Formula  Symmetry  System  Functional  Mean Si–O distance over 3 neighbors of the defect Si with the shorter nearest-O distance [angstrom]  avg. Si–O separation (3 O neighbours, Si of the defect more distant from its closest O) [angstrom]  Total spin moment m_spin [μ_B]
polar orthorhombic hafnium oxide  Pca2_1, no. 29  Si substitutional on Hf complexed with a Si substitutional on Hf (SiHf–SiHf), q = -2, point group C1  r²SCAN  1.658  1.662  0